Within WC, simple cubic bismuth is found to have a DOS near E<sub>F</sub> (about ±0.2 eV) of 0.593 states/eV per atom and an average Fermi velocity of 15.81 10⁵ m/s.
Within DFT (r2SCAN), Pt<sub>2</sub>RuNiSi<sub>4</sub> [Pm] (remark: doubtful: the cells may be in different spin or electronic states, so their differences needn't come from the stated change) is found to have a DOS near E<sub>F</sub> (about ±0.2 eV) of 0.261 states/eV per atom.
Within rSCAN, MoNiCuAl [Pmmm] (biaxially strained by +1% in the (001) plane) is found to have a DOS near E<sub>F</sub> (about ±0.2 eV) of 0.968 states/eV per atom, an average Fermi velocity of 2.650 10⁵ m/s, a ΔE vs. the undeformed cell of 1.648 meV/atom and a half-trace of the in-plane stress tensor (compression negative) of 2.037 GPa.
Within DFT (PBEsol), Mn<sub>2</sub>NiS<sub>2</sub>Se [P3m1] (biaxially strained by -2% in the (11-20) plane) is found to have a DOS near E<sub>F</sub> (about ±0.2 eV) of 0.569 states/eV per atom, a spin polarisation near the Fermi level of 19.41 %, a maximum atom-resolved spin moment of 3.633 Bohr magnetons, a ΔE vs. the undeformed cell of 6.351 meV/atom and a half-trace of the in-plane stress tensor (compression negative) of -3.159 GPa.